C₆H₈Cl₂N₄O₈ in P2₁/c
functional: r2SCAN+rVV10
minimum H–N interatomic distance: 1.02 Å
minimum C–H interatomic distance: 1.08 Å
smallest carbon–carbon separation d_min: 1.40 Å
minimum O–Cl interatomic distance: 1.44 Å